DFT results

[GGA-PBE] MoSi2C3 [P3m1], neutral Si vacancy (site 2 of 2), 24-atom cell, from the pure elements: formation energy = 4.74 eV
[MACE-MPA-0 (machine-learned potential)] MoGeSi [I4mm, tetragonal], neutral antisite germanium on the molybdenum sublattice, 27-site supercell, all Δμ = 0 relative to the elemental phases: formation energy = 3.64 eV
[GGA-PBE] WMo3SeTe7 [P3m1], neutral W-on-Mo antisite (site 3 of 3), 36-atom cell, from the pure elements (remark: doubtful: it includes the strain energy of another functional's geometry): formation energy = 0.50 eV
[GGA-PBEsol] Al2O3 [R3m], neutral O vacancy (site 3 of 3), 35-atom cell, Al-rich: formation energy = 1.79 eV
[GGA-PBEsol] SnSiC2 [P3m1, trigonal], neutral missing carbon atom (site 1 of 6), 36-site supercell, all Δμ = 0 relative to the elemental phases: formation energy = 1.10 eV
[GGA-PBEsol] NaYAsBr [P4/mmm, tetragonal], neutral missing bromine atom, 32-site supercell, all Δμ = 0 relative to the elemental phases: formation energy = 3.87 eV
[GGA-PBEsol] CdMgTe2 [P3m1], neutral Mg vacancy, 36-atom cell, from the pure elements: formation energy = 3.74 eV
[r2SCAN meta-GGA] Sr2SnS4 [Ama2, orthorhombic], neutral missing tin atom, 28-site supercell, all Δμ = 0 relative to the elemental phases: formation energy = 3.87 eV